First-principles data

At the GGA-PBEsol level, Co2Nb3Ge4 (C2/m) (on the lattice of Co2Hf3Ge4) shows an electronic density of states near the Fermi level (within about 0.2 eV) of 0.670 states/eV per atom, an electron spin polarization in an energy window around EF of -11.93 % and a maximum spin magnetic moment on a single atom of 0.462 μ_B.
According to r²SCAN, Pb4SnSe3Te2 (#160) (+0.75% biaxial strain in the (11-20) plane) (remark: doubtful: the cells may differ in a second way, such as a distortion that only some of them made, so their differences needn't come from the stated change) has a shortest bond length from Sn to its first coordination sphere of 2.835 Å, a maximum first-shell Sn–neighbour separation r_max of 3.354 Å and an out-of-plane strain ε⊥ for the (11-20) orientation of -0.294 %.
According to r²SCAN, Ti3Si5Ge (#5) (-2.25% uniaxial strain along [100], other dimensions held) has a mean nearest-neighbour (NN) spacing of 2.558 Å, a shortest bond length from Si to its first coordination sphere of 2.534 Å and a maximum first-shell Si–neighbour separation r_max of 2.806 Å.
According to r2SCAN+rVV10, HfSnPt2Se8 (P2/m) has an average volume per atom of 23.8 Å3/atom.
According to GGA-PBEsol, Zn3V2O8 (#12) has an average electron effective mass of 2.42 m_0.
According to r²SCAN, Cu3W13 (Amm2) has an E_form of 0.28 eV per atom.
According to r²SCAN, CoPdS2 (#187) has a density of 6.192 g cm⁻³, a mean nearest-neighbour (NN) spacing of 2.256 Å, a lattice parameter a of 3.138 Å, a c of 7.217 Å and an avg. NN distance at the Co site (6 neighbors) of 2.250 Å.
According to MACE-MPA-0 (machine-learned potential), Co2PtNi (#51) has a lowest zone-centre optic mode frequency (negative when imaginary) of 89.77 cm-1.